PdCu4Sb (F-43m, cubic), Pt-for-Cu substitution (Pt(Cu)), 1 in 16 / HSE / N(E) within ~0.4 eV of E_F: 0.340 states/eV per atom
Cu5Zn4Sn (P4/mmm, tetragonal) / r²SCAN / N(E) within ~0.4 eV of E_F: 0.239 states/eV per atom
NbMoS2Se2 (P-1), neutral Nb vacancy, 24-atom cell / optB88-vdW (remark: doubtful: the average over energy may be far from the value at the Fermi level itself, and can even change the other way) / N(E) within ~0.4 eV of E_F: 0.434 states/eV per atom
Mg3Y3CuGe2 (P-62m, hexagonal), neutral Cu on the Y site (Cu(Y)), 27-atom cell, from the pure elements / r²SCAN+D3(BJ)-ATM / formation energy: 3.0 eV
TaMo2C, slab model of the (11-20) surface, about 8 Å thick (on the ordered crystal's own axes), with Cr for the outermost Mo / GGA-PBEsol / total magnetic moment per atom: 0.4 μB/atom
Pd5S2 (C2/c, monoclinic), (001) slab, 13.4 Å film / HSE / theoretical electronic band gap: 0.0 eV
Ag2Te2Se (C2/m, monoclinic), (100) slab, 3.5 Å film / GGA-PBEsol / specific surface energy: 0.4 J/m²
CdZn4S2Te3 (Cm), (010) surface, 8.3 Å film / HISS / theoretical min. direct gap: 3.157 eV